Q: What does rev-vdW-DF2 give for WMo<sub>3</sub>O<sub>8</sub>F<sub>8</sub> (space group Imm2)?
A: The energy of mixing from WO2F2 and MoO2F2 in the Cmcm structure is 3.370 meV/atom.